First-principles data

formula, space group, method, remark, magnetization M [μB/atom], experimental value
orthorhombic Co₃B₂, Cmmm, r²SCAN, -, 0.74, -
Ni2Sc2O5, C2, r2SCAN+U, -, 0.00, -
Ag12Au3Te6SBr, R3, r2SCAN+rVV10, -, 0.00, -
orthorhombic Ca₃CSe, Pnma, r²SCAN, -, 0.00, -
orthorhombic Sc₂ZrFe, Cmcm, GGA-PBEsol, -, 0.00, -
monoclinic MgTi₇O₁₂, C2/c, r²SCAN, -, 0.29, -
trigonal Cs₂₆B₂P₆Te₇, P3̄, r²SCAN, -, 0.00, -
monoclinic ZnNi₃S₄, C2, r2SCAN+rVV10, -, 0.00, -
hexagonal CoNi₃, P6₃/mmc, GGA-PBEsol, -, 0.91, "Co0.25Ni0.75 (alloy, fcc, Fm-3m): saturation moment per atom = 0.876 μB (298 K)"
tetragonal NiUO₄, I4₁md, r2SCAN+U, -, 0.00, -
monoclinic HfNbSi₂, P2₁/c, r²SCAN, -, 0.00, -
trigonal BaSc₂Sn₃, P3̄m1, r²SCAN, the magnetic order is undecided, 0.04, -
tetragonal Mn₂CoSi, P4/nmm, r²SCAN, -, 0.31, -
orthorhombic CaGePN₃, Cmc2₁, r²SCAN, -, 0.00, -
orthorhombic MgFeVO₄, Imma, HSE, -, 0.43, -
monoclinic InGaSnO₅, P2/m, r²SCAN, -, 0.00, -
cubic Th₄AgAs₃, Pm3̄m, r2SCAN+rVV10, -, 0.00, -
trigonal Ba₃Ca₂O₅, P3, r²SCAN, -, 0.00, -
orthorhombic Ru₃WO₈, Immm, r²SCAN, -, 0.00, -
La3V4O12, P42/mmc, r²SCAN, -, 0.00, -
orthorhombic RuV₂O₇, Cmmm, r2SCAN+rVV10, -, 0.00, -
tetragonal Fe₃B₂, P4/mbm, r²SCAN, -, 1.44, -
tetragonal germanium(IV) sulfide, I4₁, HSE, -, 0.00, -
tetragonal CeScCdH₇, P4/nmm, r2SCAN+rVV10, the magnetic order is undecided, 0.11, -